First-principles data

With r²SCAN+rVV10, we obtain for HfO$_2$ in the antipolar Pbca structure, dual-substituted on the cation sublattice with 6.25% Al and 6.25% Ta (fully relaxed, single Hf$_{28}$Al$_2$Ta$_2$O$_{64}$ SQS) an effective coordination number of O of 3.4 and a mean bond length of O of 2.112 Å. Calculations on the band of the O-H stretch of OH bonded to Si (2 modes per cell) at the reacting site before the step O-H* + SiMe2(NMe2)2 → O-SiMe(NMe2)2* + CH4 on a-SiO$_2$ (4.1 OH/nm²) (supercell cross-section 1.5 nm²) with r²SCAN+rVV10 (remark: such values missed their lab check in r2SCAN+rVV10; one small patch, and a learned potential made the glass) yield a harmonic wavenumber (intensity-weighted mean) of 3843 cm-1, an anharmonic wavenumber (Morse estimate) of 3657 cm-1 and a harmonic wavenumber with D in place of H of 2799 cm-1. Calculations on gaseous CHF2I (name: difluoroiodomethane) with ωB97X-D3(BJ) yield a zero-point energy of 0.613 eV, a lowest harmonic wavenumber of 280 cm-1 and a highest harmonic wavenumber of 3151 cm-1. With r²SCAN-D4//PBE0-D3(BJ), we obtain for the gas-phase reaction Zr(NMe2)3(OtBu) → Zr(NMe2)3(OH) + Me2C=CH2 (remark: not checked against measurements) a reaction enthalpy at 298 K of 75.7 kJ/mol.